First-principles data

Mg2Sn2SiGeO10 [Cm]; rigid-ion Morse (force field) (remark: doubtful: the cell and its end members may not have kept one structure); mixing enthalpy with respect to Amm2 MgSnGeO5 and Amm2 MgSnSiO5 -0.025 meV/atom